Simulation summary

Formula & Case & Method & Remark & E$_{mix}$ (reference: InGaS$_{2}$ and InGaSe$_{2}$ sheets of the same type) [meV per atom] \\
\hline
In2Ga2Se3S & sheet & PBEsol+D3 & doubtful: it includes the strain energy of another functional's geometry & 10.18 \\